DFT results

orthorhombic ZrPd2 (Fddd) / LDA / V/N 16.3 Å^3/atom
tetragonal La2ScInO (P4/mmm) / OFR2 / E_form -1.49 eV/atom
γ′-tetracobalt nitride, +3% biaxial strain in the (111) plane, other dimensions held / SevenNet-0 (machine-learned potential) / minimum optical phonon frequency ω_min at the Γ point (imaginary modes negative) 112.8 cm^-1
orthorhombic MgCuO2 (Cmme), -3% uniaxial strain along [010] / PBEsol / minimum optical phonon frequency ω_min at the Γ point (imaginary modes negative) 135.2 cm^-1
tetragonal ordered Hf0.5Zr0.5NbGe (I4mm) / PET-MAD-S 1.6 (machine-learned potential) / second-order elastic constant C44 71.74 GPa / Hill-averaged Poisson ratio 0.351
tetragonal BSi2Sb (I-42d) / SevenNet-0 (machine-learned potential) / E_form 0.08 eV/atom
tetragonal SrPtAl2Si (I4mm) / HSE06 (remark: doubtful: it includes the strain energy of another functional's geometry) / E_form -0.84 eV/atom
B2 CoAl (Pm-3m) / r2SCAN+rVV10 / V/N 11.2 Å^3/atom
KAlSnO4 (I-4) / SevenNet-0+D3(BJ) (machine-learned potential) / E_form -2.15 eV/atom
tetragonal TaIrRhZn (I-4m2) / PBEsol / minimum optical phonon frequency ω_min at the Γ point (imaginary modes negative) 133.9 cm^-1
cubic KAg3ZrSe4 (P-43m), +1.6% uniaxial strain along [110] / PBEsol / V/N 28.9 Å^3/atom
LaYAgZn (F-43m) / mBEEF / DOS within ~0.2 eV of EF 0.717 states/eV per atom / average band velocity magnitude at EF 4.234 10⁵ m/s